compound  symmetry  method  phonon-limited resistivity at 300 K along the best direction in r2SCAN [μΩ cm]
Pd2InSe3  P-3m1, No. 164  r²SCAN  55.60
Ca2Ni3Si5  Ibam, No. 72  r²SCAN  26.68